First-principles data

MS1 run on CaRh₃Si₂ (P6/mmm) finished: energy of formation = -0.9 eV per atom
PET-OMAD-S (machine-learned potential) run on C₂GaTa₃ (P6₃/mmc) finished: shear modulus (Hill average) = 111.9 GPa, Young's modulus (Hill average) = 285.6 GPa, elastic constant C11 = 335.7 GPa, elastic constant C12 = 120.7 GPa, elastic constant C13 = 171.1 GPa, elastic constant C33 = 319.1 GPa
r²SCAN run on Ag₅Br₄F (I4/mmm) finished: mean electron mass = 0.25 electron masses
LDA run on IrSr₂Zn (P2₁/m) finished: density of states within about 0.2 eV of the Fermi level = 0.400 states/eV per atom